Simulation summary

AuKS₅ (Ibam), phosphorus replacing sulfur, Wyckoff position 16k (0.21, 0.18, 0.11) | r2SCAN with HSE06 band edges | ZPL energy for hole capture by the -1 charge state: 1.56 eV | dFC (hole capture, initial charge state -1): 0.29 eV | average vibrational quantum for hole capture by a center of charge -1: 31 meV | Huang–Rhys factor (lower bound) for hole capture in the -1 charge state: 9.2 | classical nonradiative hole-trapping barrier (defect charge -1 before capture): 1.42 eV | peak photon energy emitted if hole capture by the -1 charge state is radiative: 1.27 eV
ZnS₀.₀₃₃O₀.₉₆₇ (P6₃mc), random solid solution | HSE | calculated SOC-corrected band gap: 2.45 eV | calculated band-gap bowing: 2.79 eV
ZnPt₂LaSi(100) slab (P4/nmm), terminated by ZnPt2LaSi over ZnPt2LaSi | r²SCAN | work function: 3.59 eV
Hg₃CaBr₈ (R3̄m) | HSE | calculated electronic band gap of a single layer: 3.27 eV
Rh (Fm-3m), Pd migration by the vacancy mechanism, fcc, on Rh's site, paired with a vacancy of Rh | r²SCAN | 3D migration energy barrier Em: 1.87 eV | highest transition-state energy among solute hops: 1.47 eV | diffusion activation energy: 3.58 eV | E_f^vac: 1.81 eV | binding energy between a solute atom and a vacancy (positive if favourable): 0.10 eV
Zn₂P₂S₆(110) slab (C2/m), terminated by S over Zn, S, S and P, from the bulk band edges | HSE | valence band maximum below the vacuum level: 6.52 eV
Ga₃MnSc₃Ge₂ (P6̄2m), neutral scandium vacancy, under scandium-rich conditions | r²SCAN | unrelaxed defect formation energy: 2.60 eV | ΔM_net: 0.6 μ_B
α-quartz GeO₂ (P3₁21), germanium vacancy complexed with hafnium replacing germanium | HSE (remark: the host may rearrange around Hf_Ge–v_Ge(+1); v_Ge can rearrange into a lower defect) | binding energy of the complex for (Hf_Ge-V_Ge) (q = +1) from Hf_Ge (q = +1) + V_Ge (q = 0) (energy cost of separating the pair): 2.20 eV
TiRh₂Te₃ (P2₁/m) | r2SCAN+rVV10 | exfoliation energy (E_exf): 29.0 meV/Å² | exfoliation energy per atom: 106 meV/atom | N(EF) of the monolayer: 0.65 per eV per atom | monolayer work function: 4.58 eV | overall nucleus-to-nucleus thickness of the 2D sheet: 4.00 Å
MgZnO2 (P3m1), Li on Mg's site, in the growth that favours it most | r2SCAN with HSE06 band edges (remark: further charges may be stable) | E_form at the VBM (q = 0): 1.46 eV | E_form at the VBM (q = -1): 2.42 eV
Mg3Te2Se (Cc), (010) surface, ending in Mg over MgTeSe | r2SCAN+rVV10 | isotropic part of the surface stress tensor (positive for tension): 0.1 N/m
PdZnLa₂O₆ (P2₁/c), oxygen vacancy, 4e site (0.34, 0.21, 0.05), in equilibrium with the decomposition products of the host | r2SCAN with HSE06 band edges (remark: further charges may be stable) | formation energy for EF in the middle of the band gap: 1.43 eV
Ba2ScO3F (I4mm), Ba vacancy, site 2a at 0 0 0 | DD-RSH-CAM | E(−1/−2) - E_VBM: 2.06 eV | E_CBM - E(−1/−2): 4.45 eV
YAlTe3 (Ama2) | r2SCAN+rVV10 | exfoliation energy (E_exf): 9.7 meV/Å² | exfoliation energy per atom: 29 meV/atom | E_exf (lower-energy stacking): 14.4 meV/Å² | monolayer ionization potential: 5.70 eV
Au₂BaSiTe₄(010) slab (I222), terminated by 2 Te over BaAu₂Si, from the bulk band edges | r2SCAN+rVV10 | valence band maximum below the vacuum level: 4.76 eV
chalcopyrite GaAgSe₂(110) slab, terminated by Se over AgGa, from the bulk band edges | HSE | valence band maximum below the vacuum level: 6.03 eV